Calculated properties

rhombohedral Ga₆AlP₃As₄ (R3m, No. 160) was studied in r²SCAN, where its calculated band gap equals 1.38 eV.
Within HSE06, Mg2SrWO6 (C2/m) is found to have a calculated band gap of 4.46 eV.
Within r2SCAN+D3(BJ), RbAgSe (P63/mmc) is found to have a calculated band gap of 0.49 eV.
tetragonal HfZrO₄ (P-4m2, No. 115) (1/1 SL) was studied in HSE06, where its calculated band gap equals 5.96 eV.
Within AM05, MoPdNi2Ge2 (P4mm) (-0.5% uniaxial strain along [001]) is found to have a calculated band gap of 0.00 eV.
Within MS-B86bl, orthorhombic LuSi (Cmcm, No. 63) is found to have a calculated band gap of 0.00 eV. As measured, it has a band gap of 0 eV (metallic, no gap).
KMgAgTe2 (I-4m2) was studied in LC-ωPBE, where its calculated band gap equals 6.72 eV.
Within WC, rhombohedral InAl₄P₅ (R3m, No. 160) is found to have a calculated band gap of 0.99 eV.